Computed values

gas-phase dissociative ionization e⁻ + GaMe(NH2)2 → Ga(NH2)2 + CH3⁺ + 2 e⁻ by ωB97M-V//ωB97X-D3(BJ) (remark: not checked against measurements) -> thermochemical threshold E_th(0 K) 13.11 eV
one added water molecule (whole or as two hydroxyls) in amorphous In-Ga oxide (In:Ga = 1:1) by HSE06 (relaxed in HSE06) (remark: a learned potential made the glass; not checked against measurements, and a related check on crystals missed) -> standard deviation over sites beside voids of the energy as two hydroxyls less that as the whole molecule 0.21 eV
α-PbO2 form of TiO2 co-doped on the Ti sublattice with 1 Al and 1 V per 8 formula units, lowest in energy of the arrangements tried, cell shape and volume relaxed by PBEsol (remark: the same calculation in r2SCAN+rVV10 missed its lab check; these methods wrongly put other TiO2 phases below rutile; the α-PbO2-type cell's phonons weren't tested) -> energy difference ΔE relative to the rutile structure -24.3 meV per formula unit
tetragonal O4SnZn2 in #91, Zn-site Bi (BiZn), 4c Wyckoff site, 4 O neighbors, mean distance 1.99 Å by DD-RSH-CAM (remark: not converged with the cell's size; spin-orbit coupling matters here, and is left out; the carriers may be the host's own; a charge may not be stable; the host's gap may be too wide) -> triple donor level (3+/2+) above E_v 1.30 eV, triple donor level (3+/2+) below E_c 3.48 eV
interstitially incorporated Re in amorphous Ti37Al27C36, inserted into the largest voids, then relaxed, average over sites by RPBE on r2SCAN geometries (remark: not checked against measurements; a learned potential made the glass) -> solution energy relative to bulk Re 0.10 eV
hydroxylated wurtzite ZnO(0001) (5.6 bridging OH/nm²), surface O atom (bonded to H and Zn, and to In of the adsorbate; donating an H bond to O; 0.6 Å above the adsorbate-free surface's top heavy atom; one of 2 alike) beside reacted InMe3 (split into C2H6In (on O) and CH3 (on Zn)), at a coverage of 0.92/nm² by r2SCAN ΔSCF on r2SCAN+rVV10 geometries (remark: its lab check passed, but had no case like this; the slab has an unscreened polarization field; the slab's own field lowers the top's lines by roughly 0.2 eV against the substrate's; other products may be lower) -> O 1s XPS binding energy referred to the vacuum level of the surface before adsorption and calibrated to a single measured peak 534.25 eV, E_B(O 1s) − E_B(substrate O 1s) 0.97 eV, initial-state O 1s chemical shift referenced to the substrate signal -0.09 eV
gaseous POBr3⁺, doublet, cation of: tribromooxophosphorus by ωB97X-D3(BJ) -> phosphorus–oxygen distance 1.542 angstrom, center-to-ligand d_min(P–Br) 2.096 angstrom, longest P–Br distance from the central atom to a ligand 2.129 angstrom, min ∠Br-P-Br 110 °, largest angle subtended at P by two Br atoms 113 °, θ_min(Br–P–O) 91 °
gaseous TiH2F2, name: difluorodihydridotitanium by ωB97X-D3(BJ) -> titanium–hydrogen distance (centre to ligand) 1.678 angstrom, titanium–fluorine distance (centre to ligand) 1.743 angstrom, angle subtended at Ti by two F atoms 116 °, F-Ti-H bond angle 108 °, angle subtended at Ti by two H atoms 107 °
ZnInGaO4 in R3m, S on O's site, ordered model, (1 Ga + 3 Zn)-coordinated O site, neutral, 1e20 defects/cm³ by PBEsol (partly with r2SCAN force constants) + T-matrix and Boltzmann transport (remark: the same calculation in r2SCAN missed its lab check; the real, disordered material conducts heat much less well) -> ⟨τ_ph-def⁻¹⟩ at 0.5 THz (mass difference only) 0.00033 ns⁻¹, ⟨τ_ph-def⁻¹⟩ at 1 THz (mass difference only) 0.0054 ns⁻¹, ⟨τ_ph-def⁻¹⟩ at 1.5 THz (mass difference only) 0.028 ns⁻¹, ⟨τ_ph-def⁻¹⟩ at 2 THz (mass difference only) 0.11 ns⁻¹, ⟨τ_ph-def⁻¹⟩ at 3 THz (mass difference only) 1.1 ns⁻¹, ⟨τ_ph-def⁻¹⟩ at 4 THz (mass difference only) 1.4 ns⁻¹
a-GaZnO (Ga:Zn = 5:1), O atom (bonded to 3 Ga and 1 Zn; 3.35 Å from the defect) at interstitial H (charge -1; as a hydroxyl; nearest metals Ga at 2.3 Å, Ga at 2.4 Å, Ga at 2.4 Å, Ga at 2.9 Å and Ga at 3.0 Å) by r2SCAN (remark: such values missed their lab check; a learned potential made the glass; metals trap two of the electrons, and in HSE06 such forms are almost never as stable as charge +1) -> oxygen-17 quadrupolar coupling C_Q 4.58 MHz, asymmetry η_Q of the quadrupole coupling tensor 0.66
O monovacancy in a free-standing BiOCl monolayer by dielectric-dependent range-separated hybrid r2SCAN -> equilibrium charge state at midgap 2 e, upper end of the range of stable charges 2 e, lowest stable charge state -2 e
otherwise clean 2×1-reconstructed Si(001) with one P atom at the closest like top site that shares no bond with the site, reaction PH2* → PH* + H* (decomposition of an adsorbed fragment; the group's H moves to a surface Si atom that is two bonds from its site, and its P atom bonds to a surface Si atom that is bonded to its site) at the two atoms of one dimer (Si-PH2 and Si-H), 2.36 nm² slab cell by transition-state theory on rev-vdW-DF2//r2SCAN+rVV10 (remark: r2SCAN+rVV10 missed its lab check on barriers; a bare dimer is flat rather than buckled in some state; a structure isn't fully relaxed; its electronic state is in doubt) -> lg(k/s⁻¹) at 400 °C 5.8, lg(k/s⁻¹) at 600 °C 7.3, lg(k/s⁻¹) at 800 °C 8.2, lg(k/s⁻¹) at 1000 °C 8.9